DD-RSH-CAM predicts that Al on Zn's site in HgZn3Te4 [Pmn21] (site 2a at 0 0.83 0.5) has a transition level ε(-1/+1) measured from the VBM of 1.82 eV and a transition level ε(-1/+1) measured down from the CBM of 0.22 eV.
HSE gives the (110) SrSiN2 surface [P2_1/c, monoclinic] (top layer N, then Si, N and Sr, from the bulk band edges) a CBM depth below vacuum of 0.76 eV.
r²SCAN gives the (100) Cr3GeN surface [P-42_1m, tetragonal] (top layer Cr, then CrGeN) an E_surf of 1.56 J/m^2.
r2SCAN with HSE06 band edges predicts that substitutional C on the P site in 2-manganese tetraphosphide [P-1, triclinic] (most favourable growth environment for this defect, position 2i, (x, y, z) = (0.4, 0.3, 0.96)) has a defect formation energy E^f for a mid-gap Fermi level of 1.96 eV.
r2SCAN+rVV10 gives a statistically disordered mixed crystal of InP1−xAsx (x = 0.378) [F-43m, cubic] a mixing energy per atom (ΔE_mix) of 3.7 meV atom⁻¹, an interaction parameter Ω of 0.032 eV per shared site, a crystallographic density D_x of 5.10 g/cm3 and a volume expansion relative to Vegard's rule of -0.1 %.
r²SCAN predicts that the (010) ZnSO4·H2O surface [C2/c, monoclinic] (top layer 2 O, then 2 H) has an E_surf of 0.56 J/m^2.
HSE gives a vacancy of Ge next to a vacancy of Ge in zinc-blende SiGe [F-43m] (an ordered alloy) (remark: v_Ge–v_Ge(-2) can rearrange into a lower defect; a lower state of v_Ge–v_Ge(-2) may be missing; v_Ge(-1) can rearrange into a lower defect) a pair binding energy for V_Ge[-1] + V_Ge[-1] → (V_Ge–V_Ge)[-2] (positive means attraction) of 1.65 eV.
r2SCAN+rVV10 with HSE06 band edges predicts that N on O's site in Au(SeO3)Cl [P-1] (site 2i at 0.09 0.0 0.68, in equilibrium with the phases into which the crystal would decompose) has a defect formation energy E^f for a mid-gap Fermi level of 4.01 eV.